At the GGA-PBEsol level, a (112̄0) slab of strontium hafnium phosphide (SrHfP₂) [#160] (t_film = 5.7 Å) shows a specific surface energy of 1.24 J/m².